Computed values

Within RPBE-D3//r2SCAN+rVV10, Zr(OiPr)4 adsorbed on α-cristobalite SiO2(101) with 4.9 single silanols per nm² (coverage 0.61 per nm², intact) (remark: the same calculation in r2SCAN+rVV10 missed its lab check; counts from the monomer, though the vapour can be largely dimers; at best metastable, as a reacted form is lower in r2SCAN+rVV10) is found to have an adsorption energy (negative if bound) of -1.37 eV.